According to PBEsol ΔSCF on r2SCAN+rVV10 geometries, a surface Hf atom (bonded to 5 O and N, and to Cl of the adsorbate; 1.2 Å below the adsorbate-free surface's top heavy atom) beside intact adsorbed BCl3 on amino-functionalized (001) facet of monoclinic-phase HfO2, carrying 3.8 NH2 bridges and 3.8 OH bridges per nm² (θ = 0.95 nm⁻²) (remark: its lab check passed, but had no case like this; the surface is metastable, as it has a lower form; its calibration, in a metal, may not carry over; less sure for a transition metal in a compound) has a Hf 4f7/2 core ionization energy (relative to the vacuum level of the surface with no adsorbate, calibrated using one experimental peak) of 20.64 eV. At the transition-state theory on ωB97M-V//r2SCAN+rVV10 with a CCSD(T) cluster correction level, the reaction O-H* + O-SiMe2Cl* → (O)2SiMe2* + HCl (later ligand exchange; following O-H* + SiMe2Cl2 → O-SiMe2Cl* + HCl; the grafted Si is bonded to one O of the surface) on a-SiO2 surface, OH coverage 4.1 nm⁻² (1.45 nm² slab cell) (remark: r2SCAN+rVV10 missed its lab check on barriers; one patch of a glass that a learned potential made) shows a log k (base 10, s⁻¹), 100 °C of -6.9, a log k (base 10, s⁻¹), 200 °C of -3.0, a log k (base 10, s⁻¹), 300 °C of -0.4 and a log k (base 10, s⁻¹), 400 °C of 1.4. According to PBEsol on rescaled r2SCAN geometries, a free-standing 1.12 nm thick (110) film of W (space group Im-3m) (5 atomic layers, with 7 F atoms/nm² adsorbed in an ordered layer on the top face, 300 K, current along [1-1-1]) (remark: not checked against measurements) has a ballistic electrical conductance per unit transverse length of 14.3 G₀/nm, an area-specific ballistic conductance G_bal/A of 0.989 ×10¹⁵ S/m², a ballistic conductance per unit area relative to bulk of 1.04, a bulk-normalized conductivity (CRTA, same τ as bulk) of 0.757 and a ballistic conductance relative to the clean film along the same crystal direction of 0.807. At the HSE06 hybrid DFT level, Ti on Hf's site next to interstitial H in HfZrO4 (space group Pc) (polar orthorhombic phase, Hf and Zr in alternate (001) planes, charge -3, spin 1, about C1 symmetry, nucleus: O with 2 Zr at 2.05 to 2.33 Å, 1 H at 2.15 Å, 1 Hf at 2.17 Å and 1 Ti at 2.26 Å, 2.26 Å from the atom with the most spin) shows a principal component of A(¹⁷O) with the smallest absolute value of 0.99 MHz, a principal component of A(¹⁷O) with the second-largest magnitude of 2.08 MHz, a ¹⁷O principal hyperfine coupling constant (largest in magnitude) of 2.58 MHz and a core-polarization contribution to the ¹⁷O isotropic hyperfine coupling constant of -0.07 MHz. According to r2SCAN meta-GGA, Nb solute at the Σ5(210)[001] STGB in fcc Cu (segregation site: most compressed Cu, boundary area per solute atom = 0.86 nm²) (remark: this method missed its lab check) has an energy change on moving the solute from a substitutional site in bulk Cu to the segregation site of -0.06 eV. According to rev-vdW-DF2, the band of the bend of OH bonded to In and Zn (the higher in wavenumber of 2 such; one mode per cell) at the reacting site before the step O-H* + AlMe3 → O-AlMe2* + CH4 on amorphous InGaZnO4 with 6.9 OH per nm² (1.2 nm² cell) (remark: not checked against measurements; one small patch, and a learned potential made the glass) has an IR band intensity per simulation cell (electric field along the surface normal) of 1.5 km/mol. At the ωB97M-V/SMD//B3LYP-D4 level, the aqueous cleavage of the Si-C bond of SiF3-CH3 (a cluster model of a low-k organosilicate) by water (1 further explicit water, in pure water, associative path) (remark: this method missed its lab check; a structure keeps a stray imaginary mode) shows an electronic energy of the first transition state (Si-O bond formation) relative to the separated reactants of -11.2 kJ mol⁻¹. At the HSE06 hybrid DFT level, F on O's site next to P on Si's site in HfSiO4 (space group I41/amd) (charge -1, spin 1/2, about C1 symmetry, nucleus: O with 1 Si at 1.66 Å and 2 Hf at 2.11 to 2.12 Å, 2.71 Å from the atom with the most spin) (remark: this charge is never the stable one) shows a principal component of A(¹⁷O) with the smallest absolute value of -13.4 MHz, a principal component of A(¹⁷O) with the second-largest magnitude of -13.6 MHz, a ¹⁷O principal hyperfine coupling constant (largest in magnitude) of -19.0 MHz and a core-polarization contribution to the ¹⁷O isotropic hyperfine coupling constant of 1.03 MHz. At the r2SCAN meta-GGA level, Rh (fcc) sigma-9 (221)[1-10] symmetric tilt boundary containing Zr (solute swapped for a Rh atom 0.6 Å from the plane of the boundary, one per 0.87 nm² of boundary area) (remark: this method missed its lab check) shows an energy change on moving the solute from a substitutional site in bulk Rh to the segregation site of 0.23 eV. According to HSE06 on r2SCAN geometries, an O atom (bonded to 2 In and 2 Zn at 1.93 to 2.44 Å) in amorphous InZnO_x (In/Zn = 1/3) (non-defective cell, melt-quench realization 6) (remark: such values missed their lab check; a learned potential made the glass) has a ¹⁷O C_Q of 3.74 MHz. At the HSE06 hybrid DFT level, a substitutional B impurity at the Si site neighboring a C-on-Si antisite in 4H-SiC (space group #186) (global-minimum configuration found for each charge state) (remark: the pair may not be bound; not checked against measurements) shows a formation energy relative to the unstrained crystal at -1.5% hydrostatic volume strain, charge -1, Fermi energy at the valence band edge of -359 meV, a formation energy relative to the unstrained crystal at +1.5% hydrostatic volume strain, charge -1, Fermi energy at the valence band edge of 345 meV, a change in defect formation energy at -2% biaxial strain in the (001) plane for charge state -1, with the Fermi level at the VBM of -994 meV, a change in defect formation energy at +2% biaxial strain in the (001) plane for charge state -1, with the Fermi level at the VBM of 709 meV, a ΔE_form (-1% strain, uniaxial stress ∥ [100], q = -1, E_F at VBM, most stable orientation) of -243 meV and a ΔE_form (+1% strain, uniaxial stress ∥ [100], q = -1, E_F at VBM, most stable orientation) of 129 meV. At the HISS level, a Zn substitutional neighboring a Zn substitutional in diamond cubic Si (space group #227) (total magnetic moment 1 μB for q = -1 and 0 μB for q = -2) (remark: such values missed their lab check) shows a vertical photoluminescence energy for electron capture at charge -1 of 0.69 eV, a vertical absorption energy for exciting an electron from the defect at charge -2 to the conduction band of 0.82 eV, an E_em^vert (h⁺ capture, initial q = -2) of 0.60 eV and a vertical optical ionization energy, hole to the valence band, initial charge state -1 of 0.73 eV. At the DD-r2SCAN level, a substitutional Fe impurity at the La site in hexagonal La2O3 (total magnetic moment 5 μB for q = 0 and 4 μB for q = -1) (remark: the carrier changes its orbital on the way; one vibration describes it poorly; the host also self-traps holes; such barriers missed their lab check, and real ones can be far lower) shows a classical hole trapping barrier from configuration-coordinate potential energy curves, defect charge -1 before capture of 1.70 eV and a Marcus-theory energy barrier to hole capture, initial charge -1 of 0.67 eV. According to DD-r2SCAN, a substitutional Hg impurity at the Sn site in rutile SnO2 (global-minimum configuration found for each charge state) (remark: the supercell may bias an open shell's anisotropy; not checked against measurements) has a lowest eigenvalue of the elastic dipole tensor in charge state +1, with the Fermi level at the VBM (positive for lattice expansion) of -4.6 eV, a middle principal elastic dipole moment at charge +1, Fermi level at VBM (sign convention: positive expands the crystal) of 2.1 eV and a maximum eigenvalue of the elastic dipole tensor P_ij for q = +1 and E_F = E_VBM (positive = expansive) of 9.1 eV. According to ωB97X-D3(BJ), the reactant complex of the gas-phase oxidative addition Ir(C2H4)(acac) + CH3OH → IrH(C2H4)(CH3O)(acac) (singlet; acac: acetylacetonate) has a r(O–H) of the scissile bond of 0.97 Å, a MBO(O–H) for the bond broken during the reaction of 0.94, an Ir–O separation for the bond created by the reaction of 2.12 Å, a Mayer bond order of the Ir–O bond formed in the reaction of 0.36, an Ir–H separation for the bond created by the reaction of 2.54 Å and a Mayer bond order of the Ir–H bond formed in the reaction of 0.00. According to ωB97M-V/SMD//B3LYP-D4, the fourth transition state for breaking the Si-O bond of SiF3-OSiH3 by water in aqueous solution, with SiF3-OSiH3 as a cluster model of SiO2 (2 further explicit waters, in pure water, associative path; at this point: Si-O breaks) has a WBI(Si–O_leaving) of 0.22, an IAO charge on the central Si atom of 2.06 e and an IAO charge on the leaving O of -0.86 e. According to r2SCAN molecular dynamics, the recoil ejection of Cl from the surface of initially bare GaAs(110), then modified (added Cl: 1.5 per nm²) (kick along the outward normal to the Cl atom, which has 1 Cl-Ga bond to the surface and is outermost, 1.35 nm² cell at 0 K, one trajectory after a recoil of 4.538 eV) has a height gained by the chlorine atom after 10.45 fs of 0.51 Å, a height gained by the chlorine atom after 22.91 fs of 1.04 Å, a height gained by the chlorine atom after 37.57 fs of 1.56 Å, a height gained by the chlorine atom after 55.09 fs of 2.08 Å, a height gained by the chlorine atom after 72.19 fs of 2.50 Å and a height gained by the chlorine atom after 99.52 fs of 3.08 Å. At the r2SCAN with HSE06 band edges level, Re on Ga's site in GaAl7N8 (space group Cm) (an ordered alloy, in the growth that favours it most, with chemical potentials relative to the elements of 0 eV for Re and -0.27 eV for Ga) (remark: an unsure finite-size correction; not checked against measurements) shows a formation energy E_f of the defect with charge +4 for a Fermi level at the top of the valence band of -1.38 eV, a formation energy E_f of the defect with charge +3 for a Fermi level at the top of the valence band of -1.25 eV, a formation energy E_f of the defect with charge -3 for a Fermi level at the top of the valence band of 19.82 eV and a formation energy E_f of the defect with charge -4 for a Fermi level at the top of the valence band of 25.60 eV. According to HSE06 hybrid DFT, a substitutional Ca impurity at the Zr site neighboring a substitutional Nb impurity at the Zr site in monoclinic ZrO2 (space group #14) (global-minimum configuration found for each charge state) (remark: the pair may not be bound; the supercell may bias an open shell's anisotropy; not checked against measurements) has a strain derivative of the defect formation energy, dE_f/dε, for biaxial tension in the (001) plane, q = -3, E_F at the VBM of -285 meV/% and a dE_f/dε (uniaxial stress ∥ [100], tensile ε > 0, q = -3, E_F = E_VBM) of -159 meV/%. According to r2SCAN+rVV10//rev-vdW-DF2, the reaction PtF4* → PtF3* + F* on Si-terminated PtSi(011) (axes b < a < c) precovered with 12.7 Pt per nm² (1.58 nm² cell) (remark: the same calculation in rev-vdW-DF2 missed its lab check on clean surfaces' barriers; the layer has a lower arrangement that the search missed; the surface itself rearranges; counts from the reactant's rearranged layer; the top may be too high, as its layer is in a higher form than the reactant's; the layer is metastable) has a change in apparent activation energy relative to the clean surface, both measured from the gas phase of 1.75 eV. According to r2SCAN+rVV10, the etch step *Al + *NH + HF(g) + H2O(g) → *Al-F + *NH-H + H2O(g) (HF splitting its H-F bond over Al and NH, with H2O as the proton's relay) on AlN(10-10), with one NH2 on each top Al and one H on each top N (0.93 nm² cell) (remark: other bonds change too) has a change in zero-point energy from isolated reactants to isolated products of 0.14 eV. According to r2SCAN meta-GGA, an O atom (bonded to 3 Ga at 1.81 to 2.05 Å) in In-Ga-Zn oxide (amorphous, 1:4:1 metal atomic ratio) (non-defective cell, melt-quench realization 6) (remark: such values missed their lab check; a learned potential made the glass) has a ¹⁷O C_Q of 5.57 MHz and a quadrupole asymmetry parameter η of 0.34. According to G0W0@ωB97X-D3(BJ)//ωB97X-D3(BJ), gaseous Fe(cod) (name: (1,5-cyclooctadiene)iron) (remark: not checked against measurements; spin-contaminated) has an IE of occupied level 25, numbered from the top with degenerate levels merged of 16.0 eV, an IE of occupied level 26, numbered from the top with degenerate levels merged of 16.8 eV, an IE of occupied level 27, numbered from the top with degenerate levels merged of 17.7 eV, an IE of occupied level 28, numbered from the top with degenerate levels merged of 19.1 eV, an IE of occupied level 29, numbered from the top with degenerate levels merged of 21.0 eV and an IE of occupied level 30, numbered from the top with degenerate levels merged of 21.6 eV. According to r2SCAN with HSE06 band edges, the Fe interstitial in wurtzite BeO (space group #186) (under the most favourable growth conditions for the dopant, Δμ_Fe = 0 eV relative to the elemental phase) (remark: a lower state may be missing; the guest may have taken a host atom's site; not checked against measurements) has a formation energy E_f of the defect with charge +2 for a Fermi level at the top of the valence band of 0.02 eV. At the r2SCAN meta-GGA level, HfO2 (polar orthorhombic, No. 29) doped with Mg and Ta on 3.12% and 6.25% of the cation sites respectively (stress-free boundary conditions, one quasirandom Hf29Ta2MgO64 simulation cell, whole-cell polarization switching that swaps polar and spacer layers) (remark: not checked against measurements) shows an energy barrier for polarization reversal of 52.7 meV per formula unit, an energy difference between the reversed and initial states at fixed dopant positions of -1.5 meV per formula unit and a c-axis spontaneous polarization, half the polarization change on switching of 51.8 μC/cm². According to rev-vdW-DF2, an ordered monolayer of the phosphonic acid C11H26NO3P (R-PO(OH)2 → RPO3H* + H*, R = 11-aminoundecyl, H* on a surface anion) on alpha-phase Al2O3 with a clean exposed (0001) plane (remark: not checked against measurements; a small difference, which magnifies errors; at one density or more, protons moved, so the layer isn't quite the equation's product; at one density or more, includes a rearrangement of the surface) has an energy change per molecule added on taking the packing density from 2.56 to 3.41 per nm² (negative if energy is released) of -2.3 eV and an energy change per molecule added on taking the packing density from 3.41 to 5.11 per nm² (negative if energy is released) of -4.0 eV. According to r2SCAN meta-GGA, a substitutional Sn impurity at the Y site in cubic Y2O3 (6-coordinate Y site, mean Y–O bond length 2.28 Å, spin-only moments 0 μB (charge +1) and 1 μB (charge 0)) (remark: one charge is never the lowest (negative U); the host also self-traps holes; such values missed their lab check) has a photoluminescence linewidth at 0 K for recombination of a valence-band hole with the defect in charge state 0 of 0.66 eV. According to rev-vdW-DF2, the reaction IrCl(CO)3* + Si* → Ir(CO)3* + SiCl* on Si-terminated IrSi(011) (axes b < a < c) precovered with 7.6 Si per nm² (simulation cell of 1.57 nm² in the surface plane) (remark: this method missed its lab check on clean surfaces' barriers; an adsorbed state may be short-lived; it may split as it lands; the path may rise further; only an estimate, as no saddle converged) has an E_a relative to separately adsorbed reactants of 0.78 eV. At the r2SCAN on HSE06 geometries level, a substitutional Ca impurity at the Ga site in wurtzite GaN (space group #186) (charge 0, spin 1/2, about Cs symmetry, nucleus: Ga with 4 N at 1.94 to 1.96 Å, 3.4 Å from the atom with the most spin, mean of 2 alike) shows a spin-up minus spin-down electron count in the atom's Voronoi cell of -0.002 electrons. At the RPBE//rev-vdW-DF2 level, the reaction Ru(dmpd)2* → Ru(CH3C(CH)CHC(CH2)CH3)(dmpd)* + H* on Ru(10-15) precovered with 1.2 dmpd per nm² (1.69 nm² cell, dmpd: 2,4-dimethylpentadienyl) (remark: an adsorbed state may be short-lived; the reactant is unbound in this method, so this means little) shows a transition-state energy relative to the adsorbed reactant of 0.26 eV. At the r2SCAN meta-GGA level, ZrO2:Be (Pca2₁, 3.12% cation-site substitution, 1.56% of O sites vacant for charge balance) (film orientation (001), biaxial strain -2%, one Zr31BeO63 SQS, switching path: uniform, polar ↔ spacer layer swap) (remark: not checked against measurements) shows an energy barrier for polarization reversal of 24.3 meV per formula unit, an energy difference between the reversed and initial states at fixed dopant positions of -12.1 meV per formula unit and a c-axis spontaneous polarization, half the polarization change on switching of 50.4 μC/cm². According to GGA-PBEsol, adsorbed atomic Br on the (110) surface of Mo (space group Im-3m) (unreconstructed, with the step along [1-11], on the vicinal (5 4 -1) surface with terraces 11.5 Å wide, one Br per 8.1 Å of step, with Br in the terrace's middle, bonded to 3 Mo of the terrace) has a Δz above the unrelaxed top layer of the terrace of 1.99 Å and a shortest bromine-molybdenum distance of 2.62 Å.